DFT results

c-In₂O₃, N on the O site (N_{O}), defect charge +3, 2S = 2, N in a relaxed off-centre position, n_def = 1×10²⁰ cm⁻³, BTE-RTA at 300 K, phonon-carrier scattering not included by HSE06 (partly with r²SCAN force constants) + T-matrix and Boltzmann transport (remark: the same calculation in r2SCAN missed its lab check on dopants that give free carriers; the defect's scattering is probably a little low; leaves out scattering by the defect's spin or reorientation; rough, as an atom is too loosely held to be harmonic) => phonon frequency at 50% cumulative lattice thermal conductivity 1.2 THz, phonon mean free path at 50% cumulative thermal conductivity 100 nm
alpha-Al₂O₃, Sn on the Al site (Sn_{Al}), q = -1, defect density 1×10²⁰ cm⁻³, RTA at 300 K, without phonon-carrier scattering by r²SCAN + T-matrix and Boltzmann transport (remark: this method missed its lab check on dopants that give free carriers; the defect's scattering is probably a little low; may not be converged in the phonon mesh) => phonon frequency at 50% cumulative lattice thermal conductivity 5.0 THz, phonon mean free path at 50% cumulative thermal conductivity 36 nm
4H-SiC, Ge on the C site (Ge_{C}), 4H phase, C h site, +2 charge state with 2 unpaired electrons, 1×10²⁰ defects per cm³, without scattering by free carriers, at 300 K in the relaxation time approximation by HSE06 (partly with r²SCAN force constants) + T-matrix and Boltzmann transport (remark: the same calculation in r2SCAN missed its lab check on dopants that give free carriers; the defect's scattering is probably a little low; leaves out scattering by the defect's spin or reorientation; rough, as its electronic state depends on the k-points; the force constants are rough) => phonon frequency at 50% cumulative lattice thermal conductivity 7.6 THz, phonon mean free path at 50% cumulative thermal conductivity 41 nm
cubic BAs [#216], Cr on the B site (Cr_{B}), within the relaxation time approximation at 300 K, 1 × 10^20 defects per cm^3, each with charge +1 and 2 unpaired electrons, no scattering by free carriers by r²SCAN + T-matrix and Boltzmann transport (remark: this method missed its lab check on dopants that give free carriers; leaves out scattering by the defect's spin or reorientation) => phonon frequency at 50% cumulative lattice thermal conductivity 3.2 THz, phonon mean free path at 50% cumulative thermal conductivity 170 nm
cubic BP, W on the B site (W_{B}), within the relaxation time approximation at 300 K, 1 × 10^20 defects per cm^3, each with charge +1 and 2 unpaired electrons, no scattering by free carriers by r²SCAN + T-matrix and Boltzmann transport (remark: this method missed its lab check on dopants that give free carriers; leaves out scattering by the defect's spin or reorientation) => phonon frequency at 50% cumulative lattice thermal conductivity 6.2 THz, phonon mean free path at 50% cumulative thermal conductivity 71 nm
ZnInGaO₄ [#160], As on the Zn site (As_{Zn}), single-mode RTA at T = 300 K, ordered approximant, net defect charge +1 e, 1×10²⁶ defects/m³, e-ph scattering omitted by r²SCAN + T-matrix and Boltzmann transport (remark: this method missed its lab check on dopants that give free carriers; the defect's scattering is probably a little low; the real, disordered material conducts heat much less well) => phonon frequency at 50% cumulative lattice thermal conductivity 1.3 THz, phonon mean free path at 50% cumulative thermal conductivity 260 nm
GaAs, H on the As site (H_{As}), BTE-RTA, T = 300 K, off-centre H with q = +2, n_def = 1 × 10^20 cm^-3, phonon–electron scattering omitted by HSE06 (partly with r²SCAN force constants) + T-matrix and Boltzmann transport (remark: the same calculation in r2SCAN missed its lab check on dopants that give free carriers; the defect's scattering is probably a little low; rough, as an atom is too loosely held to be harmonic) => phonon frequency at 50% cumulative lattice thermal conductivity 1.2 THz, phonon mean free path at 50% cumulative thermal conductivity 100 nm
diamond (C), In substitutional (In_{C}), q = -1, defect density 1×10²⁰ cm⁻³, RTA at 300 K, without phonon-carrier scattering by r²SCAN + T-matrix and Boltzmann transport (remark: this method missed its lab check on dopants that give free carriers) => phonon frequency at 50% cumulative lattice thermal conductivity 12 THz, phonon mean free path at 50% cumulative thermal conductivity 130 nm